Calculated properties

formula	system	functional	remark	isotropic ⁸⁹Y hyperfine coupling a [MHz]	axial ⁸⁹Y hyperfine coupling b (A∥ = a + 2b) [MHz]
cubic Y2O3	defect pair of a Ge dopant on an Y site and a Ge dopant on an Y site, charge -1, spin 1/2, on the Y site with 6 O at a mean 2.28 Å and the Y site with 6 O at a mean 2.28 Å, about C1 symmetry, nucleus: Y with 6 O at 2.22 to 2.32 Å, 3.83 Å from the atom with the most spin	PBEsol on HSE06 geometries	this charge is never the stable one; the isotropic part lacks core polarization	-12.2	-1.28